DFT results

GaN, complex formed by substitutional As on the N site and the F interstitial, charge 0, spin 1/2, about Cs symmetry, nucleus: Ga with 4 N at 1.97 to 2.01 Å and 1 F at 2.04 Å, 3.79 Å from the atom with the most spin, mean of 2 alike
functional: r²SCAN on HSE06 geometries
remark: this charge is never the stable one
⁶⁹Ga nuclear quadrupole coupling eQV_zz/h: -5.59 MHz
spin density integrated over the atom's Voronoi cell: -0.001 electrons